Compound  System  Functional  Remark  ¹⁷O C_Q [MHz]  Quadrupolar asymmetry parameter ηQ
a-Ga2O3  O atom (bonded to 3 Ga; 2.92 Å from the defect) at interstitial H (charge -1; as a hydroxyl; nearest metals Ga at 2.4 Å, Ga at 2.6 Å, Ga at 2.8 Å, Ga at 2.8 Å and Ga at 2.9 Å)  DFT-r2SCAN  such values missed their lab check; a learned potential made the glass; metals trap two of the electrons  4.86  0.85